| crystal | symmetry | system | theory | remark | result | lab value |
|---|---|---|---|---|---|---|
| W2NbIr | P42/mmc | - | optB88-vdW | - | density of states N(E) averaged over approximately E_F ± 0.2 eV 1.149 states/eV per atom | - |
| Mn₂WCo₃Pt₃Ni₃ | P1̄, no. 2 | - | MACE-MPA-0 (machine-learned potential) | - | formation energy per atom -0.2 eV per atom | - |
| Cd₃Hg₂SSe₄ | R3m, no. 160 | - | DFT-HSE06 | - | V/N 28 A^3/atom | - |
| Ti2Au2CuZnAl2 | P-4m2 | - | DFT-PBEsol | - | V/N 15 A^3/atom | - |
| K₂PbSnAs₂ | P3m1, no. 156 | - | HSE12s | - | computed minimum direct band gap 0.687 eV | - |
| CuInAl₃GaO₈ | R3m, no. 160 | (0001) in-plane biaxial strain of -1.5%, no out-of-plane cell relaxation | M06 | - | computed band gap 2.4 eV | - |
| weberite-type La₃TaO₇ | Cmcm, no. 63 | uniaxial strain ∥ [100]: -0.5% | RS-DDH | - | computed minimum direct band gap 5.681 eV | unstrained La3TaO7 (orthorhombic weberite, Cmcm): band gap = 4.6 eV |
| LiMg₂AlSe₄ | I4̄, no. 82 | - | optB88-vdW | - | computed band gap 2.7 eV | - |
| Hf₃NbCN₃ | Immm, no. 71 | - | rev-vdW-DF2 | doubtful: it includes the strain energy of another functional's geometry | formation energy per atom -1.7 eV per atom | - |
| Ni5PTe2 | I4/mmm | on the lattice of Ni5AsTe2 | DFT (LDA) | - | computed band gap 0.0 eV | - |
| LaIr2Zn2B | P4/mmm | - | DFT-r2SCAN | - | formation energy per atom -0.6 eV per atom | - |
| ScAl2N3 | P3m1 | at 16 GPa | DFT (LDA) | - | computed minimum direct band gap 3.020 eV | - |
| CsNO₂ | Cm, no. 8 | - | DD-PBE0 | - | computed band gap 7.4 eV | - |
| Mg₂HfTiO₆ | R3, no. 146 | - | MS0 | doubtful | average electron effective mass 4.03 m_e | - |
| Ta2Mo2CN | Imm2 | - | PET-OMat-S (machine-learned potential) | - | shear modulus (VRH average) 95.56 GPa; Young's modulus (Voigt–Reuss–Hill average) 251.0 GPa; polycrystalline Poisson's ratio ν (Hill average) 0.313; polycrystalline longitudinal sound velocity 5.355 km s⁻¹; polycrystalline transverse sound velocity 2.792 km s⁻¹; Debye temperature from elastic constants 394.6 K | - |
| Ti₂W₃ | R3̄m, no. 166 | (0001) in-plane biaxial strain of +2% | DFT-HSE06 | - | density of states N(E) averaged over approximately E_F ± 0.2 eV 0.840 states/eV per atom; E(ε) − E(0) 12.30 meV/atom; mean in-plane stress σ_∥ (positive = tensile) 6.314 GPa | - |